LDA gives the (001) surface of orthorhombic VCoAs (vanadium cobalt arsenide) (Pnma) (3.4 Å film) an E_vac − EF of 4.3 eV.
r2SCAN+D3(BJ)-ATM+SOC gives Ga substituting for Sn (next to 6 S) in Sn5S6Se4 (Cm) (1 in 10) (remark: doubtful: it includes the strain energy of another functional's geometry) an energy of substitution of 0.9 eV.
HSE06 predicts that Sb substituting for As in La2AsSe (I41/amd) (1 in 8) has an energy of substitution of 0.9 eV.
rev-vdW-DF2 gives trigonal Sn2GeBr6 (P-31m) a theoretical band gap Eg of 1.8 eV.
PBEsol predicts that orthorhombic WNi2 intermetallic (Immm) has a lowest optical phonon frequency at Γ (imaginary shown as negative) of 144.0 cm⁻¹.
PBEsol predicts that carbon-site arsenic (next to 1 Si) in trigonal SnSi4C3Ge2 (P3m1) (1 in 9) has a DOS within ~0.4 eV of EF of 0.221 states/eV per atom.
HSE06 predicts that a neutral Ga-on-Al antisite (site 2 of 2) in GaAl3As4 (I-42m) (32-atom cell, from the pure elements) (remark: doubtful: it includes the strain energy of another functional's geometry) has a defect formation energy of 0.3 eV.
rVV10 gives a 2D sheet of monoclinic MnPtSe4 (manganese platinum selenide) (C2/m) (2 layers) (remark: not the ground state) an E_vac − EF of 5.2 eV.
r2SCAN+rVV10 predicts that a substitutional platinum atom in hexagonal close-packed Ni (1 in 36) has an energy of substitution of -0.2 eV.
r2SCAN gives the (100) surface of Y2Cu2Ga (Immm) (4.1 Å film) an E_vac − EF of 3.2 eV.
r2SCAN+D4 predicts that a neutral Bi-on-Sb antisite (site 2 of 4) in Bi2Sb4SeTe8 (P3m1) (45-atom cell, from the pure elements) (remark: doubtful: it includes the strain energy of another functional's geometry) has a defect formation energy of -0.4 eV.
HSE06 gives the (11-20) surface of rhombohedral ScInSe2 (scandium indium selenide) (R3m) (5.7 Å film) a theoretical minimum direct band gap of 1.736 eV.
HSE06 gives H2V2O5 (C2/m) (remark: doubtful: it includes the strain energy of another functional's geometry) an E_form of -2.0 eV atom⁻¹.
optB88-vdW predicts that cubic Ti6Pt7Al16 intermetallic (Fm-3m) has a DOS within ~0.4 eV of EF of 0.342 states/eV per atom.
PBEsol+DMFT predicts that tetragonal RhPd4Ni4 intermetallic (I4/mmm) has a largest persistent d-electron local moment in the paramagnet of 0.456 μB, a largest instantaneous d-electron local moment of 1.270 μB and a quasi-particle mass in units of the bare band mass of 1.986.
PBEsol predicts that monoclinic CoCu2Al intermetallic (C2/m) has a volume per atom of 12 Å3/atom.